Computed values

DFT (r2SCAN) run on LiAlSi in F4̄3m, No. 216, (311) surface finished: E_surf = 1.16 J m⁻²
DFT (r2SCAN) run on MnSn₂O₆ in Pbcn, No. 60 finished: theoretical Kane energy EP of the lowest direct interband transition = 0.00 eV
DFT (r2SCAN) run on Zn₂GeSe₄ in I4̄, No. 82 (remark: without LO-TO splitting) finished: highest phonon wavenumber at q = 0 (without LO–TO splitting) = 285 cm⁻¹
HSE06, without spin-orbit coupling run on ErPO₄ (erbium phosphate) in I4₁/amd, No. 141 (remark: 4f levels left out) finished: theoretical bandgap of the photodiode absorber = 8.09 eV
Ziman's formula (on r²SCAN's electron-phonon coupling, with PBEsol's spin-orbit correction) run on AgSn₄Se₈ in R3̄m, No. 166 finished: relative increase in electron-phonon resistivity with temperature at 300 K in r²SCAN (spin-orbit correction included, if any) = 0.350 % per K
ensemble Monte Carlo (on r²SCAN's valleys corrected by HSE06) run on PtAsP in P2₁3, No. 198 finished: electron drift mobility in the field direction from Monte Carlo simulation = 2400 cm²/Vs
DFT (r2SCAN) run on filled skutterudite CaOs4Sb12 in Im-3 finished: magnetic moment per atom = 0.00 μ_B/atom
DFT (r2SCAN) run on perovskite gadolinium scandate finished: fraction of the positive contribution to thermal expansion canceled by modes with negative Grüneisen parameters at 300 K (r2SCAN) = 0.00 %, αV/3 at 300 K (r2SCAN, full QHA) = 7.9 ×10⁻⁶ K⁻¹ [experiment: linear thermal expansion coefficient 10.9 10⁻⁶/K (orthorhombic perovskite, single crystal)]
r²SCAN+rVV10 run on MgHgTeSe in R3m, No. 160, (112̄3) surface finished: E_surf = 0.50 J m⁻²
r²SCAN+rVV10 run on Hf₃PSe₃ in Pm3̄m, No. 221 finished: formation energy from the elements = -1.32 eV/atom
DFT (r2SCAN) run on MgCu₂ in P6₃/mmc, No. 194, (101̄0) surface finished: E_surf = 1.31 J m⁻²
DFT (r2SCAN) run on Co₅Al₈ in I4̄3m, No. 217 finished: cell volume per atom = 12.6 Å^3/atom